Computed values

[LDA] Fr2NiH4 in I4/mmm, tetragonal (remark: doubtful): directionally averaged hole effective mass (harmonic mean) = 6.576 m_e
[r2SCAN+D3(BJ)-ATM] C2H6O6 in P21/c (remark: doubtful): directionally averaged hole effective mass (harmonic mean) = 1.720 m_e
[LDA] AuCl3 in P21/c (remark: doubtful): directionally averaged hole effective mass (harmonic mean) = 3.110 m_e
[r2SCAN+rVV10] HgAlBr4 in P-1: directionally averaged hole effective mass (harmonic mean) = 1.161 m_e
[LDA] Ge2N2O in Imm2, orthorhombic, biaxially strained by -1% in the (100) plane: directionally averaged hole effective mass (harmonic mean) = 1.397 m_e, energy relative to the unstrained structure = 1.478 meV/atom, average in-plane stress (tensile positive) = -1.863 GPa
[LDA] Cd5HgS5Se in Cm: directionally averaged hole effective mass (harmonic mean) = 0.198 m_e
[LDA (VWN)] RbF (rubidium fluoride) in Fm-3m, cubic, in the unit cell of CsF (remark: doubtful): directionally averaged hole effective mass (harmonic mean) = 3.086 m_e
[HSE06] ordered IrSnSe0.5S0.5 in Pc, monoclinic, biaxially strained by +1.2% in the (010) plane (remark: doubtful): directionally averaged hole effective mass (harmonic mean) = 0.329 m_e
[LDA] ScOBr (scandium oxybromide) in Pmmn, orthorhombic (remark: doubtful): directionally averaged hole effective mass (harmonic mean) = 0.685 m_e
[MS1] ordered Ba0.75Sr0.25O in Amm2, orthorhombic: directionally averaged hole effective mass (harmonic mean) = 2.027 m_e
[TASK] Ba3HfMn2O9 in P3m1, trigonal (remark: doubtful): directionally averaged hole effective mass (harmonic mean) = 1.483 m_e
[r2SCAN] LiYTi2O6 in R3, rhombohedral, uniaxial strain ∥ [11-20]: +1%, transverse dimensions constant (remark: doubtful): directionally averaged hole effective mass (harmonic mean) = 6.656 m_e
[r2SCAN] Sr3TiGeO7 in I4mm, tetragonal: directionally averaged hole effective mass (harmonic mean) = 1.589 m_e
[LDA] ordered Al1.5Ga0.5Se3 in Cm, monoclinic, biaxially strained by +1.5% in the (001) plane: directionally averaged hole effective mass (harmonic mean) = 0.564 m_e
[r2SCAN] Pb2Ti4O9F2 in C2/m, monoclinic, +2% (010) biaxial strain, out-of-plane dimension fixed (remark: doubtful): directionally averaged hole effective mass (harmonic mean) = 3.061 m_e
[r2SCAN] Ba2ZrS2Te2 in I4/mmm, tetragonal (remark: doubtful: the gap is so narrow that the bands may be inverted): directionally averaged hole effective mass (harmonic mean) = 0.336 m_e
[HISS] C6H8N10O10 in P-1, triclinic, under 1.5 GPa pressure (remark: doubtful): directionally averaged hole effective mass (harmonic mean) = 2.329 m_e
[HSE12] Ni2VTaO6 in R3, rhombohedral: directionally averaged hole effective mass (harmonic mean) = 2.721 m_e, largest on-site spin moment = 1.756 μ_B
[PBEsol] MgZnO2 in C2/m, +3% biaxial strain in the (001) plane: directionally averaged hole effective mass (harmonic mean) = 1.019 m_e, energy relative to the unstrained structure = 16.76 meV/atom, average in-plane stress (tensile positive) = 9.218 GPa
[LAK] K4CdAs2 in R-3m, rhombohedral: directionally averaged hole effective mass (harmonic mean) = 2.021 m_e
[SCAN] ordered CdAl1.5Ga0.5Se4 in C2, monoclinic: directionally averaged hole effective mass (harmonic mean) = 0.482 m_e
[rVV10] C4H10Se in P2_1, monoclinic, under 2 GPa pressure (remark: doubtful): directionally averaged hole effective mass (harmonic mean) = 4.315 m_e
[r2SCAN+D3(BJ)] Au2N2C2SO in Pm, monoclinic: directionally averaged hole effective mass (harmonic mean) = 0.915 m_e, Hill-averaged shear modulus G_H = 5.10 GPa, VRH-averaged elastic modulus E = 13.89 GPa, VRH Poisson's ratio = 0.362
[PBEsol] AlGaTeSSe in Pc: directionally averaged hole effective mass (harmonic mean) = 0.488 m_e